Within r2SCAN, Ba2MgIn3Al4 in #115 is found to have a quadrupole coupling size (Mg) of 6.79 MHz and a highest NQR line (Mg) of 2.04 MHz.
Within r2SCAN, Ca4Mg in #87 is found to have a quadrupole coupling size (Mg) of 0.492 MHz and a highest NQR line (Mg) of 0.148 MHz.
Within r2SCAN, HfTiMoRh in P4mm is found to have a quadrupole coupling size (Mo) of 4.92 MHz, a highest NQR line (Mo) of 1.48 MHz, a field gradient Vzz (Rh) of -6.66 ×10²¹ V/m² and a field gradient's asymmetry (Rh) of 0.00.
VZnAl2 in #123 was studied in r2SCAN, where its quadrupole coupling size (Zn) equals 9.46 MHz, its highest NQR line (Zn) equals 2.82 MHz, its field gradient Vzz (Al) equals 1.98 ×10²¹ V/m², its field gradient's asymmetry (Al) equals 0.23, its quadrupole coupling size (Al) equals 7.03 MHz and its highest NQR line (Al) equals 2.09 MHz.
Within r2SCAN, MnCoGe in #62 is found to have a quadrupole coupling size (Co) of 29.0 MHz, a highest NQR line (Co) of 6.20 MHz, a field gradient Vzz (Ge) of 6.37 ×10²¹ V/m², a field gradient's asymmetry (Ge) of 0.20, a quadrupole coupling size (Ge) of 30.2 MHz and a highest NQR line (Ge) of 5.02 MHz.
SrErCuS3 in Cmcm was studied in r2SCAN, where its quadrupole coupling size (Cu) equals 6.58 MHz and its highest NQR line (Cu) equals 3.70 MHz.
SrNiCu in #187 was studied in r2SCAN, where its quadrupole coupling size (Ni) equals 1.92 MHz, its highest NQR line (Ni) equals 0.959 MHz, its field gradient Vzz (Cu) equals 2.93 ×10²¹ V/m², its field gradient's asymmetry (Cu) equals 0.00, its quadrupole coupling size (Cu) equals 15.6 MHz and its highest NQR line (Cu) equals 7.80 MHz.
molybdenum digermanide (MoGe2) in #180 was studied in r2SCAN, where its quadrupole coupling size (Ge) equals 28.8 MHz and its highest NQR line (Ge) equals 4.50 MHz.
Within r2SCAN+rVV10, Rb2PaI5Cl in #107 is found to have a quadrupole coupling size (Cl) of 1.37 MHz and a highest NQR line (Cl) of 0.686 MHz.
Within r2SCAN, LaPtCuSn2 in #119 is found to have a quadrupole coupling size (Cu) of 4.16 MHz, a highest NQR line (Cu) of 2.08 MHz, a field gradient Vzz (Sn) of 10.5 ×10²¹ V/m² and a field gradient's asymmetry (Sn) of 0.49.
Within r2SCAN+rVV10, Cs3RbK2Cl6 in #12 is found to have a quadrupole coupling size (K) of 0.778 MHz and a highest NQR line (K) of 0.390 MHz.
Within r2SCAN, Ca2CuAu4Ga3 in #115 is found to have a quadrupole coupling size (Cu) of 6.95 MHz and a highest NQR line (Cu) of 3.48 MHz.
Li3AlSb2 in #72 was studied in r2SCAN, where its quadrupole coupling size (Sb) equals 184 MHz and its highest NQR line (Sb) equals 54.7 MHz.
Within r2SCAN, Sr2Mg2Ag15 in R-3m is found to have a quadrupole coupling size (Mg) of 2.52 MHz and a highest NQR line (Mg) of 0.755 MHz.
Within r2SCAN, Mg2MoPd9 in P4/mmm is found to have a quadrupole coupling size (Mo) of 0.760 MHz and a highest NQR line (Mo) of 0.228 MHz.
SrMgAg2Al2 in P-3m1 was studied in r2SCAN, where its quadrupole coupling size (Mg) equals 3.10 MHz, its highest NQR line (Mg) equals 0.930 MHz, its field gradient Vzz (Ag) equals 3.34 ×10²¹ V/m², its field gradient's asymmetry (Ag) equals 0.00, its field gradient Vzz (Al) equals 1.66 ×10²¹ V/m² and its field gradient's asymmetry (Al) equals 0.00.
ordered BaZr0.25Ti0.75O3 in #107 was studied in r2SCAN, where its quadrupole coupling size (Zr) equals 9.99 MHz and its highest NQR line (Zr) equals 3.00 MHz.
gadolinium scandate (GdScO3) in #148 was studied in r2SCAN, where its quadrupole coupling size (Sc) equals 8.30 MHz, its highest NQR line (Sc) equals 1.78 MHz, its field gradient Vzz (O) equals 0.84 ×10²¹ V/m², its field gradient's asymmetry (O) equals 0.98, its quadrupole coupling size (O) equals 0.519 MHz and its highest NQR line (O) equals 0.138 MHz.
Within r2SCAN+rVV10, Ba2OIF in #67 is found to have a quadrupole coupling size (O) of 0.609 MHz, a highest NQR line (O) of 0.167 MHz, a field gradient Vzz (I) of -2.93 ×10²¹ V/m², a field gradient's asymmetry (I) of 0.21, a quadrupole coupling size (I) of 48.7 MHz and a highest NQR line (I) of 14.5 MHz.
C7H5ClN2O in #14 was studied in r2SCAN+rVV10, where its quadrupole coupling size (Cl) equals 67.8 MHz and its highest NQR line (Cl) equals 33.9 MHz.
Y2RhZn2 in #15 was studied in r2SCAN, where its quadrupole coupling size (Zn) equals 12.7 MHz and its highest NQR line (Zn) equals 3.47 MHz.
RbInAl2I8 in #147 was studied in r2SCAN+rVV10, where its quadrupole coupling size (In) equals 36.3 MHz, its highest NQR line (In) equals 6.05 MHz, its field gradient Vzz (Al) equals -0.172 ×10²¹ V/m², its field gradient's asymmetry (Al) equals 0.00, its quadrupole coupling size (Al) equals 0.609 MHz and its highest NQR line (Al) equals 0.183 MHz.
Within r2SCAN, Sr2Ca2Zn3Si5 in #187 is found to have a quadrupole coupling size (Ca) of 0.185 MHz and a highest NQR line (Ca) of 0.040 MHz.
Within r2SCAN, V4CrSi3 in I4/mcm is found to have a quadrupole coupling size (Cr) of 9.42 MHz and a highest NQR line (Cr) of 4.71 MHz.